DFT results

Crystal  System  Theory  Remark  Result
5-layer stack of MoS2 in AbA BcB CbC BaB AbA stacking  stacking listed bottom to top, anions in uppercase  DFT (LDA)  not checked against measurements; the LDA lacks long-range dispersion  layer-layer binding energy per vdW interface 12.73 meV/Å²
5-layer stack of BN in Ab Bc Ca Ab Ca stacking  stacking listed bottom to top, anions in uppercase  r2SCAN+rVV10  not checked against measurements  layer-layer binding energy per vdW interface 21.52 meV/Å²
few-layer MoSe2 with 4 layers stacked as AbA–CaC–AbA–BcB  stacking listed bottom to top, anions in uppercase  r2SCAN+rVV10  not checked against measurements  layer-layer binding energy per vdW interface 21.69 meV/Å²
a bilayer of WSSe (Se-W-S from the bottom) on WSe2 sliding from AbA BcB to AbA CaC stacking  sites lettered from the bottom, anions in capitals, strained to a common lattice  optB86b-vdW  not checked against measurements; sensitive to the choice of valence shells  Eb per unit area between layers stacked AbA CaC 24.56 meV/Å²; sliding energy barrier from AbA CaC stacking 14.94 meV per unit cell; energy barrier per unit area for sliding out of AbA CaC stacking 1.621 meV/Å²; sliding barrier (out of AbA BcB stacking) 14.69 meV per unit cell; maximum interlayer shear stress for sliding out of AbA CaC stacking 435 MPa
bilayer of H-WSTe (Te-W-S from the bottom) on MoSe2 sliding from AbA BaB to AbA CbC stacking  sites labeled bottom to top, uppercase for anions and lowercase for cations, strained to the same lattice parameter  DFT (LDA)  not checked against measurements; the LDA lacks long-range dispersion  Eb per unit area between layers stacked AbA BaB 15.37 meV/Å²
stack of α-In2Se3-type In2S3 (fourfold side up), α-In2Se3-type In2S3 (fourfold side down) and α-In2Se3-type In2S3 (fourfold side down) (bottom to top) in AcBbA BcCaB CaAbC stacking  stacking listed bottom to top, anions in uppercase  DFT (LDA)  not checked against measurements; rough, as the gap is nearly or fully closed; the LDA lacks long-range dispersion  layer-layer binding energy per vdW interface 9.82 meV/Å²
stack of MoSe2, MoSe2 and WSe2 (bottom to top) in AbA CaC BcB stacking  sites labeled bottom to top, uppercase for anions and lowercase for cations, strained to the same lattice parameter  DFT (LDA)  not checked against measurements; the LDA lacks long-range dispersion  layer-layer binding energy per vdW interface 12.93 meV/Å²
InSe/Ga2Te3 heterobilayer with polar α-In2Se3-type Ga2Te3  (1×1)/(1×1) heterostructure, polar layer lattice-matched by strain and polarized away from the InSe on its six-coordinate side  r2SCAN+rVV10  not checked against measurements  interlayer binding energy Eb 16.06 meV/Å²; interlayer separation measured between the facing planes of atoms 3.280 Å; voltage of the top-side vacuum with respect to the bottom-side vacuum -0.926 V; charge transfer in electrons from the polar layer to InSe 0.81 ×10¹² cm⁻²
BN/Al2Se3 heterobilayer with polar α-In2Se3-type Al2Se3  √7×√7 on √3×√3 cells, rotated by 11°, the polar layer strained to fit, the polar layer's dipole towards BN, which lies on its fourfold side  optB86b-vdW  not checked against measurements  interlayer binding energy Eb 18.14 meV/Å²; interlayer separation measured between the facing planes of atoms 3.470 Å; voltage of the top-side vacuum with respect to the bottom-side vacuum 1.840 V
monolayer PtS2 on a polar monolayer of α-In2Se3  2×2 on √3×√3 cells, rotated by 30°, the polar layer strained to fit, the polar layer's dipole away from PtS2, which lies on its sixfold side  rev-vdW-DF2  not checked against measurements  interlayer binding energy Eb 14.57 meV/Å²; interlayer separation measured between the facing planes of atoms 3.210 Å; voltage of the top-side vacuum with respect to the bottom-side vacuum -1.180 V
3-layer stack of α-In2Se3 (fourfold side down) in AbBcA BcCaB CaAbC stacking  stacking listed bottom to top, anions in uppercase  optB86b-vdW  not checked against measurements; rough, as the gap is nearly or fully closed  layer-layer binding energy per vdW interface 21.03 meV/Å²; change in electrostatic potential from the bottom vacuum to the top vacuum -2360.8 mV; vertical 2D polarization (up is positive) -20.903 pC/m
5-layer stack of WS2 in AbA BcB CbC BcB CaC stacking  stacking listed bottom to top, anions in uppercase  DFT (LDA)  not checked against measurements; the LDA lacks long-range dispersion  layer-layer binding energy per vdW interface 12.38 meV/Å²
4-layer WSe2 with AbA BcB CaC BcB stacking  stacking listed bottom to top, anions in uppercase  DFT (LDA)  not checked against measurements; the LDA lacks long-range dispersion  layer-layer binding energy per vdW interface 12.47 meV/Å²
single SnSe2 sheet placed on a single polar sheet of CuInP2Se6  √3×√3 on 1×1, 30° twist, polar layer lattice-matched by strain, its polarization P directed toward SnSe2, contact at its Cu-side surface  optB86b-vdW  not checked against measurements  interlayer binding energy Eb 21.33 meV/Å²; interlayer separation measured between the facing planes of atoms 3.040 Å; voltage of the top-side vacuum with respect to the bottom-side vacuum 0.106 V
stack of α-In2Se3-type Ga2Se3 (fourfold side down), α-In2Se3-type Ga2Se3 (fourfold side up) and α-In2Se3-type Ga2Se3 (fourfold side down) (bottom to top) in AbBcA BcAaB AbBcA stacking  stacking listed bottom to top, anions in uppercase  DFT (LDA)  not checked against measurements; the LDA lacks long-range dispersion  layer-layer binding energy per vdW interface 10.11 meV/Å²
antiparallel bilayer of SnS2 on GaS sliding from AbbA BaC to AbbA CbA stacking  sites labeled bottom to top, uppercase for anions and lowercase for cations, strained to the same lattice parameter  rev-vdW-DF2  not checked against measurements; sensitive to the choice of valence shells  interlayer binding energy (in AbbA CbA stacking) 16.44 meV/Å²; sliding barrier (out of AbbA CbA stacking) 16.70 meV per unit cell; sliding barrier per area (out of AbbA CbA stacking) 1.459 meV/Å²; sliding barrier (out of AbbA BaC stacking) 13.52 meV per unit cell; peak interlayer shear stress (out of AbbA CbA stacking) 344 MPa
parallel bilayer GaS (lower)/HfS2 (upper) under interlayer sliding (initial stacking AbbA BcA, final stacking AbbA CaB)  sites labeled bottom to top, uppercase for anions and lowercase for cations, strained to the same lattice parameter  DFT (LDA)  not checked against measurements; the LDA lacks long-range dispersion  interlayer binding energy (in AbbA BcA stacking) 10.56 meV/Å²
antiparallel HfSe2 homobilayer switching from AbC AcB to AbC BaC stacking by interlayer sliding  in-plane lattice strained -2% along both axes, site letters run upward, cations lowercase and anions uppercase  DFT (LDA)  not checked against measurements; rough, as the gap is nearly or fully closed; the LDA lacks long-range dispersion  interlayer binding energy Eb 12.63 meV/Å²
parallel bilayer of PtS2 sliding from AbC AbC to AbC BcA stacking  stacking listed bottom to top, anions in uppercase  optB86b-vdW  not checked against measurements; sensitive to the choice of valence shells  interlayer binding energy (in AbC AbC stacking) 25.23 meV/Å²; sliding barrier (out of AbC AbC stacking) 52.25 meV per unit cell; sliding barrier per area (out of AbC AbC stacking) 4.804 meV/Å²; sliding barrier (out of AbC BcA stacking) 7.98 meV per unit cell; peak interlayer shear stress (out of AbC AbC stacking) 1129 MPa
MoSe2/In2S3 heterobilayer with polar α-In2Se3-type In2S3  30°-twisted 2×2-on-√3×√3 heterostructure, misfit strain in the polar layer, its octahedral side in contact, its dipole directed away from MoSe2  rev-vdW-DF2  not checked against measurements; rough, as the gap is nearly or fully closed  interlayer binding energy Eb 16.42 meV/Å²; interlayer separation measured between the facing planes of atoms 3.310 Å
ZrSe2/Ga2Se3 heterobilayer with polar α-In2Se3-type Ga2Se3  (1×1)/(1×1) heterostructure, polar layer lattice-matched by strain and polarized away from the ZrSe2 on its six-coordinate side  r2SCAN+rVV10  not checked against measurements  interlayer binding energy Eb 17.63 meV/Å²; interlayer separation measured between the facing planes of atoms 3.110 Å; charge transfer in electrons from the polar layer to ZrSe2 -0.34 ×10¹² cm⁻²
monolayer InSe on a polar monolayer of α-In2Se3  1×1 on 1×1 cells, the polar layer strained to fit, the polar layer's dipole towards InSe, which lies on its fourfold side  rev-vdW-DF2  not checked against measurements  interlayer binding energy Eb 16.14 meV/Å²; interlayer separation measured between the facing planes of atoms 2.950 Å; voltage of the top-side vacuum with respect to the bottom-side vacuum 1.160 V
bilayer of WSSe (S-W-Se from the bottom) on MoSSe (Se-Mo-S from the bottom) sliding from AbA BaB to AbA CbC stacking  sites labeled bottom to top, uppercase for anions and lowercase for cations, strained to the same lattice parameter  rev-vdW-DF2  not checked against measurements; sensitive to the choice of valence shells  Eb per unit area between layers stacked AbA BaB 22.32 meV/Å²; sliding energy barrier from AbA BaB stacking 19.75 meV per unit cell; energy barrier per unit area for sliding out of AbA BaB stacking 2.185 meV/Å²; sliding energy barrier from AbA CbC stacking 9.33 meV per unit cell; maximum interlayer shear stress for sliding out of AbA BaB stacking 511 MPa
parallel bilayer of PtS2 on H-MoTe2 sliding from AbA BcA to AbA CaB stacking  sites labeled bottom to top, uppercase for anions and lowercase for cations, strained to the same lattice parameter  rev-vdW-DF2  not checked against measurements; sensitive to the choice of valence shells  interlayer binding energy (in AbA BcA stacking) 23.34 meV/Å²; sliding barrier (out of AbA BcA stacking) 38.59 meV per unit cell; sliding barrier per area (out of AbA BcA stacking) 3.567 meV/Å²; sliding energy barrier from AbA CaB stacking 15.09 meV per unit cell; peak interlayer shear stress (out of AbA BcA stacking) 814 MPa